Task: estimate the DD-PBE0 on HSE06 geometries result for Zn<sub>Al</sub>-C<sub>Al</sub> in α-aluminium oxide (space group R-3c, #167) (charge +1, spin 1/2, about C1 symmetry, nucleus: O with 2 Al at 1.83 to 1.91 Å and 1 Zn at 1.94 Å, with the most spin).
Answer: isotropic part of the ¹⁷O hyperfine tensor -58.1 MHz, ¹⁷O dipolar hyperfine coupling T (A∥ = a<sub>iso</sub> + 2T) -128 MHz, C<sub>Q</sub>(¹⁷O) -14.2 MHz and net spin within the atom's Voronoi cell 0.836 electrons

Task: estimate the r2SCAN on HSE06 geometries result for Al on Hf's site next to F on O's site in HfO2 (space group Pca21) (charge +1, spin 1/2, on the O site with 3 Hf at a mean 2.10 Å, about C1 symmetry, nucleus: O with 1 Al at 1.89 Å and 2 Hf at 2.30 to 2.55 Å, with the most spin) (remark: a lower, rearranged state exists; the electron may be partly the host's own; in a test radical the isotropic part was over 25% off the all-electron value).
Answer: isotropic part of the ¹⁷O hyperfine tensor -87.2 MHz and ¹⁷O dipolar hyperfine coupling T (A∥ = a<sub>iso</sub> + 2T) -98.1 MHz